SnPb₂S₃ in Imm2, (010)-oriented surface, 8.8 Å thick film
functional: LDA
electron affinity: 3.63 eV

MoWS₂Se₂, two-dimensional structure
functional: vdW-DF2
remark: doubtful
electron affinity: 4.98 eV

Al2Ge2O7 in P21/c, (010) surface, 14.4 Å film
functional: HSEsol
electron affinity: 4.17 eV

Ag₂ClBr in Fmm2, (100)-oriented surface, 11.2 Å thick film
functional: PBEsol
electron affinity: 4.54 eV

Cs5HBr4 in I4/mmm, (110) surface, 10.7 Å film
functional: PBEsol
electron affinity: 1.14 eV

SnGeO₃ in R3̄, two-dimensional structure, 1L
functional: vdW-DF
electron affinity: 1.68 eV

InGaSe3 in C2/m, sheet, 2 layers
functional: rVV10
electron affinity: 5.48 eV

Zn₃MgO₄ in Cmcm, (010)-oriented surface, 7.8 Å thick film
functional: PBEsol
electron affinity: 4.45 eV